Calculated properties

MgNiPt₄Ga₂ (space group P4/mmm) / r²SCAN / avg. Bader vol. (Mg): 4.8 Å^3 / avg. Bader vol. (Ni): 10.4 Å^3 / avg. Bader vol. (Pt): 19.1 Å^3 / avg. Bader vol. (Ga): 11.1 Å^3
C12H13NO4S (space group P-1) / r2SCAN+rVV10 / avg. Bader vol. (C): 9.7 Å^3 / avg. Bader vol. (H): 5.7 Å^3 / avg. Bader vol. (O): 16.4 Å^3 / avg. Bader vol. (N): 13.5 Å^3 / avg. Bader vol. (S): 6.7 Å^3
BaPd₂F₆ (space group I4/mmm) / r²SCAN / avg. Bader vol. (Ba): 23.9 Å^3 / avg. Bader vol. (Pd): 14.3 Å^3 / avg. Bader vol. (F): 14.4 Å^3
BaCuP₂ (space group Cmcm) / r²SCAN / avg. Bader vol. (Ba): 24.2 Å^3 / avg. Bader vol. (Cu): 13.4 Å^3 / avg. Bader vol. (P): 22.2 Å^3
C₁₁H₁₃N₅ (space group C2/c) / r2SCAN+rVV10 / avg. Bader vol. (C): 8.1 Å^3 / avg. Bader vol. (H): 5.4 Å^3 / avg. Bader vol. (N): 14.3 Å^3
RbCu₄P₂ (space group R3̄m) / r²SCAN / avg. Bader vol. (Rb): 26.9 Å^3 / avg. Bader vol. (Cu): 12.7 Å^3 / avg. Bader vol. (P): 21.6 Å^3
Na₂Gd₂MgSi₄O₁₂F₂ (space group P2₁/c) / r²SCAN / avg. Bader vol. (Na): 8.9 Å^3 / avg. Bader vol. (Gd): 14.0 Å^3 / avg. Bader vol. (Mg): 4.5 Å^3 / avg. Bader vol. (Si): 2.8 Å^3 / avg. Bader vol. (O): 15.9 Å^3 / avg. Bader vol. (F): 12.8 Å^3
BaPdSi (space group P21/c) / r²SCAN / avg. Bader vol. (Ba): 28.1 Å^3 / avg. Bader vol. (Pd): 25.3 Å^3 / avg. Bader vol. (Si): 24.1 Å^3
LaTi₂O₅ (space group Pmmn) / r2SCAN+U / avg. Bader vol. (La): 18.1 Å^3 / avg. Bader vol. (Ti): 8.2 Å^3 / avg. Bader vol. (O): 14.7 Å^3
CaB₅O₈(OH)·H₂O (space group P2₁/c) / r2SCAN+rVV10 / avg. Bader vol. (Ca): 11.9 Å^3 / avg. Bader vol. (H): 2.3 Å^3 / avg. Bader vol. (B): 1.4 Å^3 / avg. Bader vol. (O): 15.1 Å^3
La₂Zn₅Sn (space group Cmcm) / r²SCAN / avg. Bader vol. (La): 23.3 Å^3 / avg. Bader vol. (Zn): 18.7 Å^3 / avg. Bader vol. (Sn): 32.5 Å^3
Ti₁₁CuP₈ (space group Pbam) / r²SCAN / avg. Bader vol. (Ti): 10.4 Å^3 / avg. Bader vol. (Cu): 14.0 Å^3 / avg. Bader vol. (P): 21.1 Å^3
BeTe (space group P4₂/mnm) / r²SCAN / avg. Bader vol. (Be): 3.1 Å^3 / avg. Bader vol. (Te): 44.5 Å^3
Ta₆CrRu₃ (space group P2₁/m) / r²SCAN / avg. Bader vol. (Ta): 15.0 Å^3 / avg. Bader vol. (Cr): 13.0 Å^3 / avg. Bader vol. (Ru): 18.6 Å^3
Pu₇GeBr₁₂ (space group R3̄) / r2SCAN+U / avg. Bader vol. (Pu): 24.5 Å^3 / avg. Bader vol. (Ge): 34.3 Å^3 / avg. Bader vol. (Br): 41.6 Å^3
Sr2Ag7 (space group R-3m) / r²SCAN / avg. Bader vol. (Sr): 20.3 Å^3 / avg. Bader vol. (Ag): 22.9 Å^3
Ba₂LaPt₄Sn₃ (space group P4̄m2) / r²SCAN / avg. Bader vol. (Ba): 26.4 Å^3 / avg. Bader vol. (La): 22.1 Å^3 / avg. Bader vol. (Pt): 28.3 Å^3 / avg. Bader vol. (Sn): 22.8 Å^3
FrNO₂ (space group P3₁21) / r²SCAN / avg. Bader vol. (Fr): 40.3 Å^3 / avg. Bader vol. (N): 12.4 Å^3 / avg. Bader vol. (O): 16.5 Å^3
Sc3Ni4B4C3 (space group I4/mmm) / r²SCAN / avg. Bader vol. (Sc): 9.6 Å^3 / avg. Bader vol. (Ni): 11.5 Å^3 / avg. Bader vol. (B): 6.3 Å^3 / avg. Bader vol. (C): 15.0 Å^3
As2TeSe2 (space group R3m) / r2SCAN+rVV10 / avg. Bader vol. (As): 18.5 Å^3 / avg. Bader vol. (Te): 33.4 Å^3 / avg. Bader vol. (Se): 26.7 Å^3
Pd4Au2Sn (space group P1) / r²SCAN / avg. Bader vol. (Pd): 15.9 Å^3 / avg. Bader vol. (Au): 17.8 Å^3 / avg. Bader vol. (Sn): 15.6 Å^3
AgBePO₄ (space group I4̄) / r²SCAN / avg. Bader vol. (Ag): 19.1 Å^3 / avg. Bader vol. (Be): 1.4 Å^3 / avg. Bader vol. (P): 2.6 Å^3 / avg. Bader vol. (O): 14.7 Å^3
FeC₆N₂H₄Br₂ (space group Pmc2₁) / r2SCAN+rVV10 / avg. Bader vol. (Fe): 10.5 Å^3 / avg. Bader vol. (C): 10.7 Å^3 / avg. Bader vol. (N): 16.1 Å^3 / avg. Bader vol. (H): 6.0 Å^3 / avg. Bader vol. (Br): 36.0 Å^3
ZnMnAlS₄ (space group Imma) / r²SCAN / avg. Bader vol. (Zn): 13.4 Å^3 / avg. Bader vol. (Mn): 9.9 Å^3 / avg. Bader vol. (Al): 4.6 Å^3 / avg. Bader vol. (S): 24.8 Å^3